When K incorporated on the Cd sublattice (K_{Cd}) in hexagonal CdS is calculated with HSE06 (remark: this charge state isn't settled), the K–S nearest-neighbour bond length for charge +1 is 2.87 Å, the potassium displacement from the lattice site in the +1 charge state is 1.92 Å, the K–S nearest-neighbour bond length for charge -1 is 2.87 Å and the potassium displacement from the lattice site in the -1 charge state is 0.21 Å.